Simulation summary

DFT-LDA predicts that a sheet of Pt3Se4Te2 (P3m1) (1 layer) (remark: doubtful) has a work function of 5.03 eV.
HSE06 hybrid DFT predicts that cubic F$_{6}$KNaNi (F-43m) has a calculated band gap of 4.11 eV.
DFT (PBE) gives the (010) surface of Na2CoSnO4 (C2/m) (7.9 Å film) a net magnetic moment of 0.38 μB per atom.
DFT (PBEsol) predicts that the (110) surface of NbP (I41md) (8.2 Å film) has a work function of 3.99 eV.
r2SCAN meta-GGA predicts that Ti-site Pb (site 2 of 2) in monoclinic HfSi$_{8}$TaTi$_{2}$ (Pm) (1 of 4 replaced) has a density of states within about 0.4 eV of the Fermi level of 0.317 states/eV per atom.
vdW-DF-C09 predicts that 2H-S$_{2}$Ta (P6$_{3}$/mmc) has a density of states within about 0.2 eV of the Fermi level of 0.756 states/eV per atom.
DFT (PBE) gives the monoclinic Sb$_{2}$SeTe$_{2}$ (010) surface (Pm) (14.7 Å slab) an ionization potential of 4.89 eV.
optB86b-vdW gives the tetragonal AgTi (100) surface (P4/nmm) (4.3 Å slab) a calculated band gap of 0.00 eV.
DFT (PBEsol) predicts that the orthorhombic Co$_{4}$Rh (010) surface (Immm) (3.5 Å slab) has a mean distance to the nearest neighbour of 2.351 Å, a distance between the film's outermost nuclei of 1.976 Å and a shortest distance between two atoms of 2.324 Å.
DFT (PBEsol) predicts that CaZnCu4 (P-6m2) has a formation energy of -0.14 eV per atom.
PET-OMAD-S (machine-learned potential) gives orthorhombic PdSi$_{2}$Ti (Pmn2$_{1}$) a volume of 14.1 Å³ per atom.
DFT (PBE) predicts that orthorhombic AsGaIn$_{2}$Sb$_{2}$ (Imm2) has a formation energy of -0.16 eV per atom.